The reaction Ru(cymene)(chd) → Ru(cymene)* + chd* (Ru(cymene)(chd) = (1,3-cyclohexadiene)(p-cymene)ruthenium) on bare Mo(110) surface (in-plane cell area 1.12 nm², pressure of the gas 10 Pa) was studied in transition-state theory on r2SCAN+rVV10 (remark: this method missed its lab check on sticking probabilities; a higher saddle may lie on the way; crowded by its periodic images; the adsorbed molecule has a nearly broken bond; the product can fall back, so it assumes a further step that takes 1 s; with estimated vibrations), where its log10 of the site-normalized net reaction rate in s⁻¹ at 150 °C, with competing channels neglected equals -10.9, its log10 of the site-normalized net reaction rate in s⁻¹ at 250 °C, with competing channels neglected equals -7.0, its log10 of the site-normalized net reaction rate in s⁻¹ at 350 °C, with competing channels neglected equals -5.8 and its log10 of the site-normalized net reaction rate in s⁻¹ at 450 °C, with competing channels neglected equals -5.0.
Within transition-state theory on optB88-vdW//r2SCAN+rVV10, the reaction Ru(EtCp)2 → C14H17Ru* + H* (by C-H scission; Ru(EtCp)2 = bis(ethylcyclopentadienyl)ruthenium) at a full inhibitor layer of butanethiol (bound by BuSH + OH* → C4H9S* + H2O; 4.1 per nm²) on amorphous MoO3 with 4.1 OH per nm² (a model of molybdenum's native oxide) (1.46 nm² cell, gas at 10 Pa) (remark: not checked against measurements; a higher saddle may lie on the way; a surface atom is drawn up, over an unknown barrier; from a constrained structure, not a true saddle; its electronic state is in doubt; one patch of a glass that a learned potential made; the product can fall back, so it assumes a further step that takes 1 s; with estimated vibrations) is found to have a log10 of the site-normalized net reaction rate in s⁻¹ at 150 °C, with competing channels neglected of -21.1, a log10 of the site-normalized net reaction rate in s⁻¹ at 250 °C, with competing channels neglected of -19.7 and a log10 of the site-normalized net reaction rate in s⁻¹ at 350 °C, with competing channels neglected of -18.8.
The reaction CCTBA → Co2(CO)5(C6H10)* + CO (CCTBA = dicobalt hexacarbonyl tert-butylacetylene) at a full inhibitor layer of (dimethylamino)trimethylsilane (bound by SiMe3(NMe2) + H* → SiC3H9* + C2H7N; 2.8 per nm²), less one molecule per cell, on amorphous SiO2 with 4.1×10¹⁴ OH/cm² (in-plane cell area 1.45 nm², pressure of the gas 10 Pa) was studied in transition-state theory on rev-vdW-DF2//r2SCAN+rVV10 (remark: not checked against measurements; from a constrained structure, not a true saddle; one patch of a glass that a learned potential made; the slab has a lower form; with estimated vibrations), where its log10 of the site-normalized net reaction rate in s⁻¹ at 150 °C, with competing channels neglected equals -10.5, its log10 of the site-normalized net reaction rate in s⁻¹ at 250 °C, with competing channels neglected equals -8.6 and its log10 of the site-normalized net reaction rate in s⁻¹ at 350 °C, with competing channels neglected equals -7.3.
Within transition-state theory on r2SCAN+rVV10, the reaction C11H19O2* + H2O → Hthd + OH* at a full inhibitor layer of 2,2,6,6-tetramethyl-3,5-heptanedione (enol) (bound by Hthd + NH2* → C11H19O2* + NH3; 1.7 per nm²) on amorphous Si3N4 film surface with NH2 and NH site densities of 4.3 and 4.3 nm⁻², respectively (in-plane cell area 1.16 nm², pressure of the gas 10 Pa) (remark: this method missed its lab check on layers' densities and losses; crowded by its periodic images; its edge-sharing tetrahedra may be unusually reactive; one patch of a glass that a learned potential made; the slab has a lower form) is found to have a log10 of the site-normalized net reaction rate in s⁻¹ at 150 °C, with competing channels neglected of -6.5, a log10 of the site-normalized net reaction rate in s⁻¹ at 250 °C, with competing channels neglected of -5.4, a log10 of the site-normalized net reaction rate in s⁻¹ at 350 °C, with competing channels neglected of -4.7 and a log10 of the site-normalized net reaction rate in s⁻¹ at 450 °C, with competing channels neglected of -4.1.
Within transition-state theory on optB88-vdW//r2SCAN+rVV10, the reaction Ru(dmpd)* + H2 → RuH(dmpd)* + H* (with that H on an atom that held the fragment) on amorphous HfO2 surface with 6.7 OH per nm², after ligand-exchange chemisorption O-H* + Ru(dmpd)2 → O-Ru(dmpd)* + Hdmpd (in-plane cell area 1.19 nm², pressure of the gas 10 Pa) (remark: not checked against measurements; one patch of a glass that a learned potential made; the precursor's own reaction is doubtful; the product can fall back, so it assumes a further step that takes 1 s; the product is barely a minimum) is found to have a log10 of the site-normalized net reaction rate in s⁻¹ at 150 °C, with competing channels neglected of -19.5, a log10 of the site-normalized net reaction rate in s⁻¹ at 250 °C, with competing channels neglected of -17.8, a log10 of the site-normalized net reaction rate in s⁻¹ at 350 °C, with competing channels neglected of -16.7 and a log10 of the site-normalized net reaction rate in s⁻¹ at 450 °C, with competing channels neglected of -15.9.
The reaction [C6H5N]H* + Ru(EtCp)2 → [C6H5N]Ru(EtCp)* + EtCpH (Ru(EtCp)2 = bis(ethylcyclopentadienyl)ruthenium) at a full inhibitor layer of aniline (bound by aniline → C6H6N* + H*; 2.7 per nm²) on bare a-Al2O3 (in-plane cell area 1.11 nm², pressure of the gas 10 Pa) was studied in transition-state theory on rev-vdW-DF2//r2SCAN+rVV10 (remark: not checked against measurements; an unconfirmed saddle; one patch of a glass that a learned potential made; the separated products may be too high; with estimated vibrations), where its log10 of the site-normalized net reaction rate in s⁻¹ at 150 °C, with competing channels neglected equals -31.6, its log10 of the site-normalized net reaction rate in s⁻¹ at 250 °C, with competing channels neglected equals -25.7 and its log10 of the site-normalized net reaction rate in s⁻¹ at 350 °C, with competing channels neglected equals -21.7.
The reaction N-H* + MoOCl4 → N-MoOCl3* + HCl on TiN(111), with a full layer of NH in the places of the next N (0.93 nm² cell, gas at 10 Pa) was studied in transition-state theory on optB88-vdW//r2SCAN+rVV10 (remark: r2SCAN+rVV10 missed its lab check on sticking probabilities; crowded by its periodic images; its electronic state is in doubt; the adsorbed molecule is an ion; the path was followed in a higher electronic state; the saddle may be that of another motion), where its log10 of the site-normalized net reaction rate in s⁻¹ at 150 °C, with competing channels neglected equals -11.0, its log10 of the site-normalized net reaction rate in s⁻¹ at 250 °C, with competing channels neglected equals -6.2, its log10 of the site-normalized net reaction rate in s⁻¹ at 350 °C, with competing channels neglected equals -3.0 and its log10 of the site-normalized net reaction rate in s⁻¹ at 450 °C, with competing channels neglected equals -0.6.
The reaction Si-H* + MoCl5 → Si-Cl* + MoHCl4 on 4H-SiC(0001), with one H on each top Si atom (0.98 nm² cell, gas at 10 Pa) was studied in transition-state theory on r2SCAN+rVV10 (remark: this method missed its lab check on sticking probabilities; on the hexagonally stacked one of this polytype's two terraces), where its log10 of the site-normalized net reaction rate in s⁻¹ at 150 °C, with competing channels neglected equals -14.4, its log10 of the site-normalized net reaction rate in s⁻¹ at 250 °C, with competing channels neglected equals -11.8, its log10 of the site-normalized net reaction rate in s⁻¹ at 350 °C, with competing channels neglected equals -10.1 and its log10 of the site-normalized net reaction rate in s⁻¹ at 450 °C, with competing channels neglected equals -8.7.
Within transition-state theory on r2SCAN+rVV10, the reaction [C4H9O3P]H* + Hf(NMe2)4 → [C4H9O3P]Hf(NMe2)3* + HNMe2 (Hf(NMe2)4 = tetrakis(dimethylamido)hafnium) at a full inhibitor layer of butylphosphonic acid (bound by BuPO3H2 → PC4H10O3* + H*; 3.8 per nm²), less one molecule per cell, on clean C54-TiSi2(001) surface (in-plane cell area 1.57 nm², pressure of the gas 10 Pa) (remark: not checked against measurements; a chelated product may be lower; from a constrained structure, not a true saddle; the slab has a lower form; the true top may be higher; with estimated vibrations) is found to have a log10 of the site-normalized net reaction rate in s⁻¹ at 150 °C, with competing channels neglected of 0.3, a log10 of the site-normalized net reaction rate in s⁻¹ at 250 °C, with competing channels neglected of -1.1 and a log10 of the site-normalized net reaction rate in s⁻¹ at 350 °C, with competing channels neglected of -2.1.
Within transition-state theory on rev-vdW-DF2//r2SCAN+rVV10, the reaction C4H12NSi* + H2 → C4H13NSi + H* at a full inhibitor layer of bis(dimethylamino)dimethylsilane (bound by SiMe2(NMe2)2 + H* → SiC4H12N* + C2H7N; 1.9 per nm²) on disordered RuO2/Ru(0001) with 3.8 OH nm⁻², a stand-in for ruthenium's native oxide (in-plane cell area 1.57 nm², pressure of the gas 10 Pa) (remark: r2SCAN+rVV10 missed its lab check on layers' densities and losses; its electronic state is in doubt; one patch of a glass that a learned potential made; the loss may only thin the layer; the reference surface relaxed to a lower form; with estimated vibrations) is found to have a log10 of the site-normalized net reaction rate in s⁻¹ at 150 °C, with competing channels neglected of -19.5, a log10 of the site-normalized net reaction rate in s⁻¹ at 250 °C, with competing channels neglected of -15.1, a log10 of the site-normalized net reaction rate in s⁻¹ at 350 °C, with competing channels neglected of -12.1 and a log10 of the site-normalized net reaction rate in s⁻¹ at 450 °C, with competing channels neglected of -9.9.
The reaction [C8H17S]* + MoCl5 → Cl* + [C8H17S]MoCl4* at a full inhibitor layer of 1-octanethiol (bound by OctSH → C8H17S* + ½ H2; 6.1 per nm²), less one molecule per cell, on bare W(110) surface (in-plane cell area 1.48 nm², pressure of the gas 10 Pa) was studied in transition-state theory on rev-vdW-DF2//r2SCAN+rVV10 (remark: not checked against measurements; from a constrained structure, not a true saddle; the adsorbed precursor is ionized, so this holds only at about one per cell; the separated products may be too high; the top may be a constrained point on the way into the layer; with estimated vibrations), where its log10 of the site-normalized net reaction rate in s⁻¹ at 250 °C, with competing channels neglected equals -1.6, its log10 of the site-normalized net reaction rate in s⁻¹ at 400 °C, with competing channels neglected equals -1.4 and its log10 of the site-normalized net reaction rate in s⁻¹ at 550 °C, with competing channels neglected equals -1.3.
The reaction [C4H9S]* + Ru(chd)(CO)3 → [C4H9S]Ru(chd)(CO)2* + CO (Ru(chd)(CO)3 = tricarbonyl(1,3-cyclohexadiene)ruthenium) at a full inhibitor layer of butanethiol (bound by BuSH → C4H9S* + ½ H2; 6.1 per nm²) on bare Cu(111) surface (in-plane cell area 1.48 nm², pressure of the gas 10 Pa) was studied in transition-state theory on optB88-vdW//r2SCAN+rVV10 (remark: not checked against measurements; from a constrained structure, not a true saddle; the final products' energy is unknown; with estimated vibrations), where its log10 of the site-normalized net reaction rate in s⁻¹ at 150 °C, with competing channels neglected equals -82.8, its log10 of the site-normalized net reaction rate in s⁻¹ at 250 °C, with competing channels neglected equals -67.3 and its log10 of the site-normalized net reaction rate in s⁻¹ at 350 °C, with competing channels neglected equals -56.7.
The reaction MoO2Cl2 → MoO2Cl* + Cl* at a full inhibitor layer of butanethiol (bound by BuSH → C4H9S* + H*; 4.4 per nm²), less one molecule per cell, on bare NiSi(010), in the setting Pnma, whose b is the shortest axis (1.13 nm² cell, gas at 10 Pa) was studied in transition-state theory on optB88-vdW//r2SCAN+rVV10 (remark: not checked against measurements; from a constrained structure, not a true saddle; the reference layer relaxed to a lower form; the slab has a lower form; the top may be a constrained point on the way into the layer; with estimated vibrations), where its log10 of the site-normalized net reaction rate in s⁻¹ at 250 °C, with competing channels neglected equals 3.1, its log10 of the site-normalized net reaction rate in s⁻¹ at 400 °C, with competing channels neglected equals 2.3 and its log10 of the site-normalized net reaction rate in s⁻¹ at 550 °C, with competing channels neglected equals 0.0.
The reaction Mo(CO)2(NO)* + H2 → Mo(CO)(NO)(H2)* + CO on amorphous WO3 with 4.1 OH per nm² (a model of tungsten's native oxide), carrying the product of O-H* + Mo(MeCp)(CO)2(NO) → O-Mo(CO)2(NO)* + MeCpH (in-plane cell area 1.46 nm², pressure of the gas 10 Pa) was studied in transition-state theory on HSE06-D3(BJ)//r2SCAN+rVV10 (remark: not checked against measurements; an approximate top, which may be no true saddle; includes a rearrangement of the surface; one patch of a glass that a learned potential made; the precursor's own reaction is doubtful), where its log10 of the site-normalized net reaction rate in s⁻¹ at 150 °C, with competing channels neglected equals -9.6, its log10 of the site-normalized net reaction rate in s⁻¹ at 250 °C, with competing channels neglected equals -6.7, its log10 of the site-normalized net reaction rate in s⁻¹ at 350 °C, with competing channels neglected equals -4.8 and its log10 of the site-normalized net reaction rate in s⁻¹ at 450 °C, with competing channels neglected equals -3.5.
The reaction Ru(dmbd)(CO)3 → Ru(dmbd)(CO)2* + CO (Ru(dmbd)(CO)3 = tricarbonyl(2,3-dimethylbutadiene)ruthenium) on Si(100)-(2×1), with one NH2 and one H on each dimer, and every NH2 on the same side of the row (1.18 nm² cell, gas at 10 Pa) was studied in transition-state theory on optB88-vdW//r2SCAN+rVV10 (remark: r2SCAN+rVV10 missed its lab check on sticking probabilities), where its log10 of the site-normalized net reaction rate in s⁻¹ at 150 °C, with competing channels neglected equals -10.8, its log10 of the site-normalized net reaction rate in s⁻¹ at 250 °C, with competing channels neglected equals -8.9, its log10 of the site-normalized net reaction rate in s⁻¹ at 350 °C, with competing channels neglected equals -7.6 and its log10 of the site-normalized net reaction rate in s⁻¹ at 450 °C, with competing channels neglected equals -6.6.
The reaction Ge-H* + MoO2Cl2 → Ge-MoO2Cl* + HCl on Si0.5Ge0.5(100) with Si-OH and Ge-H on every dimer, zigzagging between the two sides of the row (in-plane cell area 1.22 nm², pressure of the gas 10 Pa) was studied in transition-state theory on optB88-vdW//r2SCAN+rVV10 (remark: r2SCAN+rVV10 missed its lab check on sticking probabilities; a lower path may exist; a lower, reacted state exists; one random arrangement of the alloy; other bonds change too; with estimated vibrations), where its log10 of the site-normalized net reaction rate in s⁻¹ at 150 °C, with competing channels neglected equals -2.7, its log10 of the site-normalized net reaction rate in s⁻¹ at 250 °C, with competing channels neglected equals -2.4, its log10 of the site-normalized net reaction rate in s⁻¹ at 350 °C, with competing channels neglected equals -2.1 and its log10 of the site-normalized net reaction rate in s⁻¹ at 450 °C, with competing channels neglected equals -1.9.
The reaction Ru(tmm)(CO)3 → C7H5O3Ru* + H* (by C-H scission; Ru(tmm)(CO)3 = tricarbonyl(trimethylenemethane)ruthenium) at a full inhibitor layer of (dimethylamino)trimethylsilane (bound by SiMe3(NMe2) → SiC5H14N* + ½ H2; 2.0 per nm²) on bare Rh(111) (0.99 nm² cell, gas at 10 Pa) was studied in transition-state theory on optB88-vdW//r2SCAN+rVV10 (remark: not checked against measurements; assumes that the H is carried off; its electronic state is in doubt; r2SCAN+rVV10's magnetism here may be an artefact; with estimated vibrations), where its log10 of the site-normalized net reaction rate in s⁻¹ at 150 °C, with competing channels neglected equals -5.1, its log10 of the site-normalized net reaction rate in s⁻¹ at 250 °C, with competing channels neglected equals -4.6 and its log10 of the site-normalized net reaction rate in s⁻¹ at 350 °C, with competing channels neglected equals -4.2.
Within transition-state theory on optB88-vdW//r2SCAN+rVV10, the reaction C4H10O3P* → C4H10O2P* + O* at a full inhibitor layer of butylphosphonic acid (bound by BuPO3H2 → PC4H10O3* + ½ H2; 5.4 per nm²) on bare Co(0001) surface (slab cell with a surface area of 1.47 nm²) (remark: r2SCAN+rVV10 missed its lab check on layers' densities and losses; faster ways of decomposing weren't searched; the product can fall back, so it assumes a further step that takes 1 s; the products may lie far above their lowest places; with estimated vibrations) is found to have a log10 of the site-normalized net reaction rate in s⁻¹ at 150 °C, with competing channels neglected of -17.0, a log10 of the site-normalized net reaction rate in s⁻¹ at 250 °C, with competing channels neglected of -13.8, a log10 of the site-normalized net reaction rate in s⁻¹ at 350 °C, with competing channels neglected of -11.6 and a log10 of the site-normalized net reaction rate in s⁻¹ at 450 °C, with competing channels neglected of -10.0.
The reaction Ru(EtCp)2 → C14H17Ru* + H* (by C-H scission, and then H2O leaves to the gas; Ru(EtCp)2 = bis(ethylcyclopentadienyl)ruthenium) at a full inhibitor layer of (dimethylamino)trimethylsilane (bound by SiMe3(NMe2) + H* → SiC3H9* + C2H7N; 2.8 per nm²), less one molecule per cell, on wz-CoO(0001) with 5.7 bridging OH nm⁻², as a model of the native oxide on cobalt (in-plane cell area 1.40 nm², pressure of the gas 10 Pa) was studied in transition-state theory on HSE06-D3(BJ)//r2SCAN+rVV10 (remark: not checked against measurements; with estimated vibrations), where its log10 of the site-normalized net reaction rate in s⁻¹ at 150 °C, with competing channels neglected equals -0.7, its log10 of the site-normalized net reaction rate in s⁻¹ at 250 °C, with competing channels neglected equals -0.3 and its log10 of the site-normalized net reaction rate in s⁻¹ at 350 °C, with competing channels neglected equals -0.4.
The reaction Ta(NtBu)(NMe2)3 → C10H26N4Ta* + H* (by C-H scission; Ta(NtBu)(NMe2)3 = (tert-butylimido)tris(dimethylamido)tantalum) at a full inhibitor layer of butanethiol (bound by BuSH → C4H9S* + ½ H2; 5.7 per nm²), less one molecule per cell, on bare Ru(0001) surface (in-plane cell area 1.57 nm², pressure of the gas 10 Pa) was studied in transition-state theory on rev-vdW-DF2//r2SCAN+rVV10 (remark: not checked against measurements; an unconfirmed saddle; assumes that the H is carried off; with estimated vibrations), where its log10 of the site-normalized net reaction rate in s⁻¹ at 150 °C, with competing channels neglected equals -28.0, its log10 of the site-normalized net reaction rate in s⁻¹ at 250 °C, with competing channels neglected equals -24.0 and its log10 of the site-normalized net reaction rate in s⁻¹ at 350 °C, with competing channels neglected equals -21.3.